First-principles data

PbSn3Te4 [Cmmm, No. 65]
functional: r²SCAN
unit cell dimension a: 9.078 Å
unit-cell parameter b: 12.84 Å
c-axis lattice parameter: 4.535 Å
theoretical density: 6.747 g cm⁻³
⟨dNN⟩: 3.192 Å
avg. distance from Te to its 6 NNs: 3.209 Å